Relaxed structures from a DFT study of Be on Si's site at the Si core of the basal 30° Shockley partial in SiC (P63mc)

They can include metastable forms and reference structures, such as a clean host or a free molecule. Learned potentials proposed many of the starting structures, and made any amorphous part.

The defect in the dipole's cell (BeC448Si447, charge -1, net moment 1 μB), relaxed in r2SCAN:
896
Lattice="19.1785 -20.1684 -0.681 18.2296 20.1684 0.7312 0 0 12.3107" pbc="T T T"
C 20.719 -0.309 0.02
Si 11.869 0.265 0.048
Si 17.15 0.311 0.036
Si 20.826 -2.196 0.14
C 15.397 -0.33 0.09
C 17.268 -17.957 0.186
Si 20.832 -17.333 0.192
C 20.886 -15.442 0.246
C 20.898 -5.352 0.245
Si 19.108 -4.727 0.232
C 19.056 -2.832 0.162
C 24.442 -2.794 0.192
Si 15.494 -2.219 0.196
Si 26.228 -2.136 0.224
C 15.552 -15.434 0.281
Si 19.111 -14.809 0.257
C 19.14 -12.913 0.289
C 24.501 -12.927 0.313
Si 15.583 -12.289 0.323
Si 20.924 -12.289 0.29
C 15.592 -10.404 0.325
C 20.932 -10.398 0.302
Si 17.368 -9.772 0.302
Si 22.714 -9.761 0.324
C 17.362 -7.879 0.285
C 22.706 -7.861 0.318
Si 15.583 -7.261 0.3
Si 20.92 -7.242 0.285
C 15.563 -5.375 0.273
Si 13.783 -4.756 0.313
Si 24.477 -4.69 0.282
C 13.743 -2.863 0.277
Si 10.25 -2.319 0.338
C 13.806 -12.904 0.363
C 10.257 -10.392 0.428
C 26.287 -10.404 0.384
Si 12.036 -9.777 0.376
C 12.033 -7.893 0.357
Si 10.253 -7.287 0.418
Si 26.285 -7.209 0.393
C 10.249 -5.414 0.422
C 26.28 -5.302 0.36
Si 28.07 -9.766 0.45
C 28.066 -7.857 0.475
Si 8.479 -4.786 0.496
Si 29.889 -4.691 0.542
C 8.486 -2.907 0.535
C 31.669 -5.349 0.593
C 29.93 -2.8 0.599
Si 4.996 -2.222 0.649
Si 8.666 0.248 0.592
C 3.218 -2.845 0.664
Si 31.74 -2.183 0.684
C 5.072 -0.327 0.747
C 31.867 -0.292 0.822
Si 3.322 0.312 0.775
Si 35.414 0.321 0.832
Si 30.106 0.348 0.921
C 3.424 2.203 0.871
Si 7.049 2.788 0.937
C 8.847 2.115 0.989
C 30.205 2.244 1.017
Si 33.734 2.844 0.956
C 7.09 4.685 0.995
Si 5.302 5.338 0.963
Si 7.111 7.861 1.04
Si 10.699 5.297 1.123
Si 32.014 5.372 1.067
C 10.69 7.211 1.124
Si 28.465 2.926 1.182
C 28.488 4.809 1.164
C 26.709 7.295 1.235
Si 12.473 7.854 1.206
Si 28.487 7.899 1.174
C 12.464 9.753 1.215
Si 24.927 10.397 1.229
C 24.928 12.28 1.224
Si 12.47 12.927 1.246
C 24.999 2.257 1.326
C 12.498 4.684 1.26
C 23.182 4.753 1.327
Si 16.079 5.349 1.33
Si 21.408 5.371 1.347
Si 26.713 5.41 1.25
C 16.053 7.246 1.285
C 21.384 7.265 1.312
Si 17.829 7.876 1.306
Si 23.155 7.894 1.287
C 17.818 9.765 1.293
C 23.149 9.776 1.267
Si 14.248 10.391 1.261
Si 19.597 10.399 1.293
C 14.252 12.291 1.28
C 19.602 12.293 1.299
Si 17.826 12.916 1.307
Si 23.158 12.907 1.27
C 17.85 14.805 1.337
C 23.173 14.791 1.3
Si 16.077 15.44 1.336
Si 21.408 15.431 1.336
C 14.342 2.19 1.425
C 19.708 2.216 1.434
Si 12.526 2.786 1.356
Si 17.922 2.836 1.431
Si 23.234 2.861 1.382
C 17.866 4.726 1.362
C 16.129 17.335 1.395
Si 17.917 17.964 1.413
C 23.372 -0.289 1.539
Si 19.815 0.32 1.542
Si 25.139 0.36 1.511
C 17.999 19.859 1.491
C 18.063 -0.321 1.579
Si 14.455 0.298 1.603
C 19.929 -17.959 1.716
Si 18.163 -17.329 1.734
C 16.396 -2.846 1.734
C 21.736 -2.819 1.699
Si 18.154 -2.209 1.689
Si 23.515 -2.172 1.701
C 12.664 -0.352 1.696
C 18.214 -15.439 1.79
Si 16.443 -14.806 1.82
Si 21.791 -14.815 1.795
C 21.818 -12.916 1.827
Si 18.25 -12.29 1.833
Si 23.606 -12.293 1.85
C 18.26 -10.401 1.839
Si 20.038 -9.767 1.838
C 14.694 -7.881 1.848
C 20.031 -7.871 1.825
Si 18.249 -7.252 1.817
C 18.226 -5.364 1.782
C 23.583 -5.334 1.821
Si 16.443 -4.739 1.794
Si 21.787 -4.713 1.778
C 27.198 -2.732 1.824
Si 12.829 -2.235 1.809
C 16.471 -12.912 1.853
Si 12.921 -12.279 1.913
C 12.927 -10.398 1.906
C 23.609 -10.397 1.869
Si 14.701 -9.773 1.867
Si 25.393 -9.758 1.914
C 25.387 -7.849 1.92
Si 12.913 -7.267 1.884
Si 23.599 -7.227 1.862
C 12.894 -5.38 1.868
Si 11.114 -4.759 1.944
Si 27.187 -4.647 1.909
Si 9.364 -9.777 1.975
C 9.362 -7.899 1.962
Si 7.589 -7.278 2.022
Si 28.964 -7.22 2.032
C 7.597 -5.401 2.045
C 28.972 -5.319 2.048
C 11.068 -2.832 1.951
Si 5.837 -4.751 2.105
Si 7.664 -2.26 2.117
Si 29.026 -2.115 2.134
Si 32.575 -4.717 2.155
C 5.875 -2.856 2.162
C 32.625 -2.823 2.22
Si 2.345 -2.208 2.213
C 7.826 -0.367 2.195
Si 34.422 -2.199 2.26
C 2.417 -0.313 2.291
Si 0.663 0.319 2.312
Si 6.024 0.287 2.276
C 29.198 -0.277 2.391
C 34.513 -0.305 2.358
Si 32.745 0.329 2.389
C 6.124 2.175 2.443
Si 4.342 2.82 2.428
C 32.843 2.22 2.488
C 4.394 4.713 2.486
Be 27.618 0.564 2.591
Si 9.781 2.727 2.62
Si 31.084 2.858 2.558
C 9.791 4.645 2.626
C 31.125 4.751 2.611
Si 8.001 5.31 2.559
C 8.008 7.221 2.584
C 27.605 2.34 2.699
Si 29.363 5.408 2.693
C 29.376 7.293 2.703
Si 9.792 7.851 2.652
C 9.787 9.755 2.679
Si 11.568 10.394 2.745
Si 25.878 2.901 2.831
C 25.822 4.792 2.804
Si 13.397 5.329 2.801
Si 24.058 5.394 2.85
C 13.375 7.231 2.761
C 24.041 7.283 2.824
Si 15.155 7.867 2.811
Si 20.495 7.883 2.848
Si 25.818 7.899 2.779
C 15.143 9.759 2.807
C 20.485 9.771 2.831
C 25.815 9.776 2.76
Si 16.925 10.395 2.829
Si 22.262 10.401 2.811
C 11.568 12.3 2.77
C 16.93 12.292 2.841
C 22.267 12.291 2.811
Si 15.15 12.918 2.829
Si 20.494 12.915 2.839
C 11.608 2.135 2.898
C 22.357 2.23 2.938
C 15.192 4.713 2.87
C 20.528 4.736 2.898
Si 18.748 5.36 2.893
C 18.721 7.255 2.852
C 15.175 14.809 2.859
C 20.515 14.802 2.869
Si 18.746 15.436 2.885
C 18.793 17.33 2.942
C 26.061 -0.24 3.032
C 17.039 2.206 2.98
Si 15.242 2.824 2.953
Si 20.583 2.846 2.958
C 15.406 -0.334 3.135
C 20.705 -0.311 3.099
Si 17.154 0.31 3.093
Si 22.46 0.333 3.056
C 19.052 -2.833 3.242
Si 20.82 -2.197 3.218
C 17.267 -17.956 3.263
Si 20.833 -17.333 3.267
C 20.887 -15.442 3.324
Si 19.111 -14.809 3.334
C 15.564 -5.376 3.348
C 20.897 -5.353 3.323
Si 19.107 -4.727 3.31
C 13.744 -2.867 3.334
C 24.448 -2.792 3.27
Si 15.494 -2.222 3.26
Si 26.238 -2.078 3.283
Si 11.794 0.255 3.297
C 15.552 -15.433 3.358
C 13.806 -12.903 3.44
C 19.141 -12.913 3.366
C 24.499 -12.924 3.391
Si 15.583 -12.289 3.399
Si 20.924 -12.289 3.367
C 15.592 -10.403 3.399
C 20.932 -10.398 3.38
Si 17.369 -9.772 3.379
Si 22.714 -9.762 3.401
C 12.033 -7.893 3.434
C 17.362 -7.879 3.361
C 22.705 -7.862 3.396
Si 15.583 -7.261 3.377
Si 20.919 -7.242 3.363
C 26.28 -5.303 3.438
Si 13.784 -4.758 3.385
Si 24.48 -4.684 3.359
C 10.256 -10.39 3.506
C 26.287 -10.404 3.462
Si 12.036 -9.776 3.452
Si 28.07 -9.766 3.527
Si 10.252 -7.288 3.486
Si 26.284 -7.208 3.47
C 10.248 -5.416 3.493
C 28.066 -7.856 3.553
Si 8.476 -4.792 3.585
Si 29.885 -4.688 3.619
C 8.474 -2.917 3.646
Si 10.229 -2.317 3.598
C 31.667 -5.348 3.67
C 3.219 -2.844 3.735
C 29.924 -2.796 3.682
Si 4.998 -2.222 3.718
Si 31.73 -2.178 3.763
C 5.081 -0.327 3.791
Si 3.326 0.312 3.832
Si 8.594 0.262 3.841
C 31.832 -0.287 3.913
Si 35.414 0.321 3.907
Si 30.042 0.355 3.938
C 3.426 2.202 3.946
Si 7.035 2.803 4.022
Si 33.733 2.845 4.03
Si 5.299 5.343 4.041
C 8.812 2.138 4.085
C 30.197 2.243 4.096
C 7.082 4.695 4.074
Si 32.014 5.372 4.142
Si 7.111 7.861 4.117
C 10.219 -0.507 4.16
Si 28.453 2.911 4.194
C 28.484 4.802 4.246
Si 10.7 5.297 4.197
C 10.691 7.211 4.2
C 12.504 4.688 4.331
Si 26.712 5.41 4.318
C 26.709 7.295 4.312
Si 12.473 7.853 4.283
Si 28.486 7.902 4.251
C 12.464 9.753 4.293
C 23.149 9.777 4.345
Si 14.248 10.392 4.339
Si 24.927 10.398 4.305
C 24.929 12.281 4.3
Si 12.469 12.928 4.323
Si 23.158 12.908 4.345
C 24.992 2.26 4.398
Si 12.539 2.796 4.427
C 17.865 4.725 4.44
C 23.18 4.755 4.404
Si 16.078 5.348 4.408
Si 21.407 5.372 4.424
C 16.052 7.245 4.363
C 21.383 7.266 4.389
Si 17.828 7.876 4.384
Si 23.155 7.895 4.363
C 17.817 9.765 4.371
Si 19.596 10.399 4.371
C 14.251 12.292 4.358
C 19.602 12.293 4.377
Si 17.826 12.916 4.385
C 17.851 14.805 4.415
C 23.173 14.792 4.373
Si 16.077 15.44 4.412
Si 21.408 15.431 4.411
Si 25.118 0.36 4.494
C 14.359 2.191 4.497
C 19.705 2.215 4.513
Si 17.919 2.834 4.51
Si 23.23 2.863 4.453
C 16.129 17.334 4.471
Si 17.917 17.965 4.49
C 23.356 -0.289 4.606
Si 19.804 0.319 4.621
C 17.999 19.86 4.569
C 18.044 -0.32 4.66
Si 14.54 0.297 4.666
C 19.932 -17.96 4.793
Si 18.163 -17.33 4.81
C 16.384 -2.842 4.813
C 21.733 -2.821 4.776
Si 18.147 -2.209 4.768
Si 23.508 -2.171 4.765
C 12.849 -0.367 4.753
C 18.215 -15.439 4.867
Si 16.443 -14.806 4.897
Si 21.788 -14.811 4.873
C 16.47 -12.912 4.93
C 21.817 -12.914 4.905
Si 18.25 -12.29 4.91
Si 23.605 -12.293 4.928
C 18.259 -10.401 4.917
C 23.609 -10.397 4.947
Si 14.706 -9.778 4.944
Si 20.038 -9.767 4.916
C 14.706 -7.893 4.925
C 20.03 -7.871 4.903
Si 18.247 -7.252 4.895
Si 23.598 -7.228 4.938
C 12.928 -5.419 4.945
C 18.223 -5.363 4.86
C 23.582 -5.337 4.897
Si 16.438 -4.737 4.872
Si 21.786 -4.715 4.855
C 27.194 -2.732 4.902
Si 12.875 -2.261 4.883
Si 12.922 -12.276 4.99
C 12.928 -10.396 4.984
Si 25.393 -9.758 4.991
C 9.364 -7.891 5.041
C 25.388 -7.849 4.998
Si 12.93 -7.287 4.961
Si 11.154 -4.838 5.019
Si 27.185 -4.651 4.982
C 11.168 -3.009 5.021
Si 9.365 -9.773 5.053
Si 7.588 -7.279 5.102
Si 28.963 -7.221 5.109
C 7.589 -5.405 5.126
C 28.971 -5.321 5.126
Si 5.828 -4.757 5.183
Si 32.577 -4.718 5.23
C 5.843 -2.87 5.242
Si 7.601 -2.252 5.199
Si 29.014 -2.141 5.212
C 32.631 -2.824 5.292
Si 2.351 -2.209 5.291
Si 34.425 -2.198 5.335
C 7.614 -0.358 5.295
C 2.436 -0.313 5.367
C 34.517 -0.304 5.429
Si 0.671 0.318 5.388
Si 5.928 0.303 5.367
Si 32.754 0.332 5.45
C 29.152 -0.258 5.495
C 6.1 2.188 5.524
Si 4.332 2.832 5.508
C 32.843 2.222 5.563
Si 31.085 2.86 5.624
C 4.387 4.721 5.564
Si 8.002 5.311 5.636
Si 9.8 2.74 5.688
C 9.797 4.652 5.702
C 31.125 4.752 5.687
C 8.008 7.222 5.662
Si 9.793 7.85 5.73
C 27.588 2.373 5.774
Si 29.368 5.416 5.759
C 13.374 7.229 5.839
C 29.377 7.297 5.778
C 9.787 9.755 5.756
C 25.816 9.779 5.837
Si 11.569 10.394 5.822
C 11.568 12.301 5.848
C 10.245 -0.515 5.901
Si 25.836 2.923 5.9
C 25.821 4.797 5.882
Si 13.395 5.326 5.882
Si 24.053 5.398 5.926
C 18.721 7.255 5.929
C 24.042 7.285 5.901
Si 15.154 7.866 5.889
Si 20.495 7.884 5.926
Si 25.819 7.901 5.855
C 15.143 9.759 5.884
C 20.486 9.771 5.909
Si 16.925 10.395 5.907
Si 22.263 10.402 5.888
C 16.93 12.291 5.919
C 22.268 12.292 5.889
Si 15.15 12.917 5.906
Si 20.495 12.915 5.916
C 15.176 14.808 5.936
C 20.517 14.803 5.946
C 11.639 2.154 5.957
C 22.359 2.23 6.017
Si 15.238 2.823 6.034
Si 20.583 2.846 6.036
C 15.19 4.713 5.951
C 20.528 4.736 5.975
Si 18.748 5.36 5.97
Si 18.748 15.437 5.963
C 18.796 17.332 6.019
C 25.94 -0.287 6.065
Si 22.46 0.334 6.125
Si 27.582 0.554 6.13
C 17.037 2.206 6.062
C 15.398 -0.33 6.246
C 20.707 -0.311 6.176
Si 11.87 0.265 6.204
Si 17.15 0.311 6.192
C 17.267 -17.956 6.34
Si 20.832 -17.333 6.347
C 19.052 -2.834 6.318
C 24.43 -2.801 6.347
Si 20.82 -2.198 6.294
C 15.551 -15.434 6.436
C 20.886 -15.442 6.402
Si 19.111 -14.809 6.412
C 19.14 -12.913 6.444
Si 20.924 -12.289 6.445
C 17.362 -7.879 6.441
Si 20.919 -7.243 6.441
C 15.563 -5.375 6.429
C 20.897 -5.353 6.401
Si 19.107 -4.728 6.387
Si 24.473 -4.694 6.436
C 13.743 -2.863 6.433
Si 15.494 -2.219 6.351
Si 26.208 -2.134 6.355
C 13.805 -12.903 6.518
C 24.501 -12.927 6.468
Si 15.583 -12.289 6.478
C 15.592 -10.403 6.48
C 20.932 -10.398 6.458
C 26.288 -10.404 6.539
Si 12.036 -9.776 6.531
Si 17.369 -9.772 6.457
Si 22.713 -9.762 6.479
C 12.033 -7.893 6.512
C 22.706 -7.862 6.474
Si 15.583 -7.261 6.455
Si 26.284 -7.209 6.547
C 26.279 -5.3 6.516
Si 13.783 -4.756 6.468
Si 10.25 -2.319 6.493
C 10.257 -10.391 6.583
Si 28.07 -9.766 6.605
C 28.066 -7.856 6.63
Si 10.253 -7.287 6.573
C 10.249 -5.414 6.577
C 31.671 -5.349 6.747
Si 8.479 -4.786 6.651
Si 29.891 -4.695 6.692
C 8.486 -2.907 6.691
Si 8.666 0.248 6.747
C 3.218 -2.844 6.819
C 29.937 -2.8 6.75
Si 4.996 -2.222 6.804
Si 31.748 -2.189 6.835
C 5.072 -0.327 6.902
Si 3.322 0.312 6.93
C 31.877 -0.296 6.979
Si 30.136 0.345 7.04
Si 35.414 0.321 6.982
C 3.424 2.203 7.026
C 8.847 2.115 7.144
Si 7.049 2.788 7.092
Si 33.733 2.844 7.106
Si 5.302 5.338 7.118
C 30.201 2.243 7.171
C 7.09 4.685 7.15
Si 32.014 5.372 7.219
Si 7.111 7.861 7.195
Si 28.477 2.968 7.288
C 28.49 4.827 7.318
Si 10.699 5.297 7.278
C 10.69 7.211 7.279
Si 28.488 7.901 7.328
C 12.498 4.684 7.415
Si 26.71 5.417 7.397
C 16.053 7.246 7.44
C 26.708 7.297 7.389
Si 12.473 7.854 7.361
Si 23.155 7.895 7.442
C 12.464 9.754 7.37
C 17.818 9.765 7.448
C 23.149 9.776 7.423
Si 14.248 10.391 7.416
Si 19.597 10.399 7.448
Si 24.927 10.397 7.384
C 14.252 12.291 7.436
C 24.928 12.28 7.379
Si 12.47 12.926 7.401
Si 23.158 12.908 7.425
C 24.999 2.252 7.481
Si 12.526 2.786 7.511
Si 23.227 2.862 7.534
C 17.866 4.726 7.517
C 23.183 4.753 7.483
Si 16.079 5.349 7.485
Si 21.407 5.371 7.502
C 21.384 7.265 7.467
Si 17.829 7.876 7.461
C 19.602 12.293 7.455
Si 17.826 12.916 7.462
C 17.851 14.805 7.492
C 23.173 14.792 7.456
Si 16.077 15.44 7.489
Si 21.408 15.431 7.491
C 16.129 17.335 7.548
Si 25.078 0.352 7.607
C 14.342 2.189 7.581
C 19.708 2.216 7.591
Si 17.922 2.836 7.588
Si 17.918 17.965 7.567
C 17.999 19.86 7.644
C 18.063 -0.321 7.737
C 23.345 -0.298 7.696
Si 19.813 0.32 7.7
Si 18.154 -2.21 7.846
Si 14.455 0.298 7.759
C 19.929 -17.959 7.871
Si 18.162 -17.329 7.888
C 18.214 -15.439 7.945
C 18.226 -5.364 7.938
Si 16.443 -4.739 7.95
Si 21.783 -4.716 7.934
C 16.395 -2.846 7.89
C 21.73 -2.822 7.856
Si 23.504 -2.181 7.851
C 12.665 -0.352 7.852
Si 16.443 -14.806 7.975
Si 21.791 -14.815 7.95
C 16.471 -12.913 8.008
C 21.818 -12.916 7.982
Si 18.25 -12.29 7.988
Si 23.605 -12.293 8.005
C 18.26 -10.401 7.995
C 23.609 -10.397 8.024
Si 14.702 -9.772 8.022
Si 20.038 -9.767 7.994
C 14.695 -7.881 8.003
C 20.031 -7.871 7.981
Si 12.913 -7.267 8.039
Si 18.248 -7.252 7.973
Si 23.598 -7.229 8.018
C 12.894 -5.38 8.024
C 23.581 -5.335 7.978
C 27.206 -2.722 7.977
Si 12.83 -2.235 7.964
Si 12.923 -12.277 8.068
C 12.927 -10.398 8.061
Si 9.364 -9.777 8.131
Si 25.393 -9.759 8.069
C 9.362 -7.899 8.118
C 25.387 -7.848 8.076
Si 11.114 -4.759 8.1
Si 27.19 -4.652 8.06
C 11.068 -2.832 8.107
Si 7.589 -7.278 8.178
Si 28.964 -7.222 8.187
C 7.597 -5.401 8.201
C 28.974 -5.319 8.202
Si 5.837 -4.751 8.26
Si 32.578 -4.72 8.31
C 5.875 -2.856 8.318
Si 7.664 -2.26 8.272
Si 29.052 -2.158 8.291
C 32.631 -2.824 8.374
Si 2.344 -2.208 8.368
Si 34.428 -2.2 8.415
C 7.825 -0.367 8.35
C 2.417 -0.313 8.445
Si 6.024 0.287 8.431
C 34.521 -0.305 8.511
Si 0.662 0.319 8.466
Si 32.761 0.33 8.542
Si 27.64 0.55 8.5
C 29.281 -0.293 8.591
C 6.124 2.175 8.599
C 32.845 2.22 8.642
Si 4.342 2.82 8.583
C 4.394 4.713 8.641
Si 31.09 2.861 8.711
Si 8.001 5.31 8.714
C 8.008 7.221 8.739
Si 9.781 2.727 8.775
C 9.791 4.645 8.781
C 31.126 4.751 8.765
Si 29.369 5.416 8.848
Si 9.792 7.851 8.808
C 9.787 9.755 8.834
C 27.624 2.369 8.86
C 13.375 7.231 8.916
C 29.377 7.295 8.859
Si 25.819 7.9 8.935
C 25.815 9.776 8.915
Si 11.569 10.394 8.9
C 11.569 12.3 8.925
Si 25.856 2.915 8.987
C 15.192 4.713 9.025
C 25.829 4.79 8.958
Si 13.397 5.329 8.956
Si 18.748 5.36 9.049
Si 24.057 5.394 9.005
C 18.721 7.255 9.007
C 24.044 7.281 8.979
Si 15.155 7.866 8.967
Si 20.495 7.883 9.004
C 15.144 9.759 8.962
C 20.486 9.77 8.986
Si 16.925 10.395 8.984
Si 22.262 10.401 8.966
C 16.931 12.291 8.997
C 22.267 12.29 8.967
Si 15.151 12.917 8.984
Si 20.494 12.915 8.994
C 15.177 14.808 9.014
C 20.515 14.802 9.024
Si 18.746 15.436 9.04
C 11.608 2.135 9.053
C 17.039 2.206 9.136
C 22.36 2.23 9.096
Si 15.242 2.824 9.109
Si 20.582 2.846 9.115
C 20.529 4.736 9.054
C 18.792 17.33 9.097
C 26.064 -0.246 9.167
Si 22.461 0.335 9.219
C 15.406 -0.334 9.291
C 20.709 -0.311 9.26
Si 17.154 0.31 9.25
C 17.268 -17.957 9.418
Si 20.833 -17.333 9.423
C 19.053 -2.833 9.399
C 24.45 -2.788 9.422
Si 15.494 -2.222 9.416
Si 20.821 -2.198 9.375
Si 26.24 -2.117 9.445
C 15.552 -15.434 9.513
C 20.887 -15.442 9.479
Si 19.111 -14.81 9.489
C 19.14 -12.914 9.522
C 24.499 -12.924 9.546
Si 20.924 -12.289 9.523
C 20.932 -10.398 9.535
Si 17.369 -9.772 9.534
C 17.362 -7.879 9.517
Si 15.583 -7.261 9.532
Si 20.919 -7.243 9.519
C 15.564 -5.376 9.503
C 20.897 -5.353 9.48
Si 13.784 -4.758 9.541
Si 19.107 -4.727 9.466
Si 24.48 -4.688 9.513
C 13.744 -2.867 9.49
Si 11.793 0.254 9.452
C 13.806 -12.904 9.595
Si 15.583 -12.289 9.555
C 15.592 -10.404 9.555
C 26.288 -10.404 9.617
Si 12.036 -9.777 9.607
Si 22.714 -9.762 9.557
C 12.033 -7.893 9.589
C 22.705 -7.862 9.552
Si 10.252 -7.288 9.642
Si 26.285 -7.209 9.624
C 10.248 -5.416 9.648
C 26.282 -5.3 9.591
C 10.256 -10.391 9.661
Si 28.07 -9.766 9.683
C 28.067 -7.856 9.708
Si 8.476 -4.792 9.74
C 31.672 -5.351 9.826
Si 29.892 -4.699 9.776
C 8.474 -2.917 9.801
C 29.937 -2.807 9.838
Si 10.229 -2.317 9.754
C 3.218 -2.844 9.89
Si 4.997 -2.222 9.874
Si 31.748 -2.186 9.921
C 5.081 -0.327 9.946
Si 3.326 0.312 9.987
Si 8.594 0.262 9.996
C 31.87 -0.294 10.072
Si 35.418 0.321 10.064
Si 30.116 0.352 10.135
C 3.426 2.202 10.101
C 8.812 2.138 10.241
Si 7.035 2.803 10.177
Si 33.736 2.845 10.187
C 7.082 4.695 10.23
Si 5.299 5.343 10.197
C 10.218 -0.507 10.316
C 30.21 2.241 10.255
Si 32.015 5.373 10.3
Si 7.111 7.861 10.273
Si 28.48 2.928 10.382
C 28.489 4.803 10.4
Si 10.7 5.297 10.352
C 10.691 7.212 10.355
Si 12.473 7.853 10.439
Si 28.488 7.902 10.408
C 12.464 9.753 10.448
C 12.504 4.688 10.486
Si 26.714 5.41 10.48
C 16.052 7.245 10.518
C 21.385 7.265 10.545
C 26.71 7.293 10.467
Si 17.829 7.875 10.539
Si 23.156 7.894 10.52
C 17.817 9.765 10.526
C 23.15 9.776 10.5
Si 14.248 10.391 10.494
Si 19.596 10.398 10.526
Si 24.927 10.398 10.461
C 14.252 12.291 10.513
C 19.602 12.292 10.533
C 24.929 12.281 10.456
Si 12.471 12.925 10.479
Si 17.826 12.916 10.54
Si 23.158 12.908 10.501
C 23.173 14.792 10.528
C 25.005 2.262 10.557
Si 12.539 2.796 10.583
Si 23.231 2.863 10.613
C 17.865 4.725 10.595
C 23.185 4.753 10.56
Si 16.078 5.348 10.563
Si 21.408 5.371 10.58
C 17.851 14.805 10.57
Si 16.078 15.44 10.568
Si 21.408 15.431 10.566
C 16.13 17.334 10.627
Si 17.918 17.964 10.646
Si 25.143 0.374 10.689
C 14.358 2.191 10.653
C 19.706 2.215 10.669
Si 17.919 2.834 10.666
C 18.001 19.859 10.725
C 18.047 -0.319 10.817
C 23.387 -0.287 10.765
Si 14.539 0.297 10.821
Si 19.807 0.32 10.78
C 19.932 -17.96 10.949
C 21.74 -2.818 10.931
Si 18.148 -2.208 10.924
Si 23.518 -2.172 10.928
C 12.848 -0.367 10.908
Si 18.164 -17.331 10.967
C 18.215 -15.44 11.023
Si 21.788 -14.811 11.029
C 18.223 -5.363 11.016
Si 16.438 -4.737 11.028
Si 21.788 -4.713 11.01
C 16.385 -2.842 10.969
Si 12.875 -2.261 11.038
Si 16.443 -14.807 11.054
C 16.47 -12.912 11.086
C 21.817 -12.914 11.06
Si 12.922 -12.278 11.146
Si 18.25 -12.29 11.066
Si 23.605 -12.293 11.083
C 12.928 -10.397 11.139
C 18.259 -10.401 11.072
C 23.61 -10.397 11.102
Si 14.706 -9.778 11.1
Si 20.038 -9.767 11.071
Si 25.394 -9.758 11.147
C 14.705 -7.894 11.08
C 20.029 -7.871 11.059
Si 12.93 -7.287 11.117
Si 18.247 -7.252 11.051
Si 23.599 -7.227 11.094
C 12.928 -5.419 11.101
C 23.584 -5.333 11.052
Si 27.188 -4.655 11.14
C 27.199 -2.731 11.059
Si 9.366 -9.774 11.209
C 9.364 -7.891 11.196
C 25.388 -7.848 11.153
Si 11.154 -4.838 11.174
C 11.168 -3.009 11.176
Si 7.588 -7.279 11.257
Si 28.964 -7.223 11.266
C 7.589 -5.406 11.281
C 28.972 -5.323 11.282
Si 5.828 -4.757 11.338
Si 32.578 -4.72 11.389
C 5.842 -2.87 11.397
Si 7.601 -2.252 11.354
Si 2.351 -2.209 11.446
Si 29.027 -2.153 11.368
C 32.633 -2.826 11.453
Si 34.427 -2.199 11.493
C 7.614 -0.358 11.45
C 2.436 -0.313 11.522
Si 0.671 0.317 11.545
Si 5.927 0.303 11.522
C 29.187 -0.272 11.629
C 34.525 -0.305 11.589
Si 32.767 0.331 11.621
C 6.1 2.188 11.679
C 32.849 2.222 11.721
Si 4.331 2.832 11.663
C 4.387 4.721 11.719
Si 9.8 2.74 11.843
Si 31.092 2.861 11.795
C 31.127 4.752 11.843
Si 8.002 5.311 11.791
C 8.008 7.222 11.817
C 27.599 2.369 11.933
C 9.797 4.652 11.858
Si 29.368 5.41 11.927
C 29.377 7.293 11.935
Si 9.793 7.85 11.885
C 9.787 9.755 11.912
C 25.825 4.795 12.038
Si 13.394 5.326 12.037
C 13.374 7.229 11.995
Si 15.154 7.865 12.045
Si 25.82 7.9 12.013
C 15.143 9.759 12.04
C 25.816 9.778 11.992
Si 11.569 10.394 11.978
Si 22.263 10.402 12.043
C 11.569 12.3 12.003
C 22.268 12.292 12.044
C 10.244 -0.515 12.056
C 11.638 2.154 12.113
Si 25.842 2.923 12.073
C 15.19 4.713 12.106
C 20.53 4.736 12.13
Si 18.749 5.36 12.126
Si 24.056 5.396 12.085
C 18.722 7.255 12.085
C 24.043 7.283 12.057
Si 20.495 7.883 12.081
C 20.486 9.771 12.064
Si 16.925 10.394 12.062
C 16.931 12.291 12.074
Si 15.151 12.917 12.062
Si 20.495 12.915 12.072
C 15.177 14.807 12.092
C 20.517 14.803 12.102
Si 18.748 15.437 12.119
Si 27.644 0.556 12.208
C 17.037 2.206 12.217
C 22.364 2.23 12.171
Si 15.238 2.823 12.189
Si 20.585 2.845 12.192
C 18.796 17.332 12.175
C 26.008 -0.272 12.264
Si 22.48 0.336 12.292
